Computed values

Task: estimate the rev-vdW-DF2 result for ML BN atop polar ML CuBiP$_2$Se$_6$ (√7×√7/1×1 supercell, twist angle 19°, polar layer strained to match, its polarization pointing away from BN, which is on its Cu-free side) (remark: not checked against measurements).
Answer: calculated band-gap energy 1.15 eV

Q: What does r²SCAN-D4//PBE0-D3(BJ) give for the gas-phase reaction Al(nPr)3 → AlH(nPr)2 + propene (remark: the same calculation in ωB97M-V missed its lab check; the saddle lies below the separated products)?
A: The enthalpy of activation, ΔH‡, at T = 298 K for one step is 97.9 kJ mol⁻¹.